Simulation summary

According to rev-vdW-DF2, the reaction Si2Cl6* → SiCl2SiCl3* + Cl* on Si-terminated tetragonal MoSi2(112) precovered with 2.4 (CH3)3CN per nm² (1.65 nm² cell) (remark: this method missed its lab check on clean surfaces' barriers; the barrier may be too low, as DFT didn't follow the whole path) has an activation barrier from the adsorbed reactant of 0.62 eV and an energy of the transition state relative to the gas-phase reactant of 0.10 eV. According to r²SCAN on r²SCAN+rVV10 geometries, a C atom (in C5MoO5; bonded to O, and to 3 Pt of the surface) of reacted Mo(CO)6 (split into C5MoO5 (on Pt) and CO (on Pt)) on clean Pt(111) (coverage 0.94 × 10¹⁴ cm⁻²) (remark: other products may be lower) has a Bader charge of C (ground state) of 0.76 e, a Bader charge of C (with the core hole, counting its charge) of -0.02 e and an adsorbate's gain of Bader electrons with the core hole (which overstates the charge transfer) of 1.27. At the RPBE level, a single V adatom on Ni(100) (remark: functionals disagree on its spin) shows a distance to the nearest Ni atom (at the easiest hop's saddle) of 2.17 Å, a height above the clean surface's outermost atom (at the easiest hop's saddle) of 1.59 Å, a Bader charge (at the easiest hop's saddle) of 0.74 e and a magnitude of its Hirshfeld spin moment (at the easiest hop's saddle) of 2.50 μB. At the r2SCAN level, an O atom (bonded to 2 In, 1 Ga and 1 Zn at 1.87 to 2.49 Å) in a-In–Ga–Zn–O with cation ratio In:Ga:Zn = 2:1:3 (melt-quench model no. 6, without defects) (remark: such values missed their lab check; a learned potential made the glass) shows a quadrupole coupling C_Q of ¹⁷O of 4.04 MHz and a field-gradient asymmetry η of 0.84. According to PBEsol, a lone Ti ad-atom on Hf(0001) (remark: the same calculation in r2SCAN+rVV10 missed its lab check on metal adatoms) has an adsorption energy from the free atom (negative if bound) of -4.578 eV. At the B2GP-PLYP-D3(BJ)//ωB97X-D3(BJ) level, the gas-phase dissociative electron attachment e⁻ + NbCl5(py) → NbCl5⁻ + pyridine (py: pyridine) (remark: not checked against measurements) shows a thermochemical threshold energy at 0 K of -1.81 eV. At the r2SCAN level, As at the Σ7 (21-30)[0001] symmetric tilt grain boundary in hcp Ru (most stable site, one solute atom per 0.61 nm²) shows a shortest As-Ru distance from the solute of 2.37 Å, a Bader charge of the As solute of -0.13 e, a Hirshfeld magnetic moment of the As solute of 0.00 μB and a Voronoi volume of the As solute of 13.8 Å³. According to r²SCAN with a full core hole, an O atom (neighbours Ga at 1.84 Å (which has 4 O), Ga at 1.89 Å (4 O), Ga at 1.95 Å (5 O); 2.71 Å from the defect) at an O vacancy (charge 0; the missing O was bonded to 3 Ga; nearest metals Ga at 1.5 Å, Ga at 1.8 Å, Ga at 2.4 Å, Ga at 2.9 Å and In at 3.6 Å) in amorphous In-Ga-O with In:Ga = 1:5 (broadening of 1 eV, energy axis shifted so the ZnO peak matches experiment) (remark: not checked against measurements; a learned potential made the glass) has a peak cross-section of the O K-edge absorption (the only peak) of 1.59 Mb. At the optB86b-vdW on r²SCAN geometries level, Ga in solid solution in Mo3Si (Pm-3n) (rich limits from the elemental reference phases or the onset of spontaneous vacancy formation, neglecting secondary compound phases) (remark: not checked against measurements) shows an equilibrium activation energy of diffusion as an interstitial, from its most stable site (Mo-rich) of 7.81 eV and an equilibrium activation energy of diffusion as an interstitial, from its most stable site (Si-rich) of 6.59 eV. At the r2SCAN level, HfO2 (polar orthorhombic Pca2₁) doped with Gd on 6.25% of the cation sublattice and charge-balanced by vacancies on 1.56% of O sites (ε = +1% (biaxial), (111) film, Hf30Gd2O63 SQS supercell, uniform P reversal along the tetragonal-mediated path) (remark: not checked against measurements) shows a switching barrier of 66.4 meV per formula unit, an energy of the reversed state relative to the start, with the dopants left in place of 20.7 meV per formula unit and a spontaneous polarization (half the charge switched along c) of 44.9 μC/cm². At the r²SCAN on r²SCAN+rVV10 geometries level, a C atom (bonded to H and 2 C) of intact adsorbed acetylacetone (enol) on anatase TiO2(101) fluorinated to 5.2 terminal and 5.2 bridging F per nm² (coverage 0.86 × 10¹⁴ cm⁻²) (remark: a bond of the surface opens) shows a Bader charge of C (ground state) of 0.14 e, a Bader charge of C (with the core hole, counting its charge) of -1.24 e and an adsorbate's gain of Bader electrons with the core hole (which overstates the charge transfer) of 0.15. At the TASK on r²SCAN+rVV10 geometries level, (0001)-oriented wurtzite AlN between short-circuited titanium-terminated TiN(111) electrodes (8 cation planes thick, rock-salt TiN strained to fit the film, abrupt single-domain model, with 1/3 N removed for each outermost cation at its top interface, polarized toward the top interface) (remark: the same calculation in HSE06 missed its lab check; sensitive to spin) shows an electron barrier (interface that the polarization points away from) of 2.73 eV, an electron barrier (interface that the polarization points toward) of 2.63 eV, a hole barrier (interface that the polarization points away from) of 3.28 eV and a hole barrier (interface that the polarization points toward) of 3.38 eV.